Calculated properties

At the DFT-PBE level, the (11-20) surface of NaAuTe [P63/mmc] (9.4 Å film) shows a ⟨d_NN⟩ of 2.781 Å, a film thickness t from the outermost nuclear positions of 7.915 Å and a smallest interatomic separation of 2.619 Å.
At the DFT-PBE level, the (11-20) trigonal HfNbAlC surface [P-3m1] (4.8 Å film) shows a ⟨d_NN⟩ of 2.296 Å, a film thickness t from the outermost nuclear positions of 3.170 Å and a smallest interatomic separation of 2.107 Å.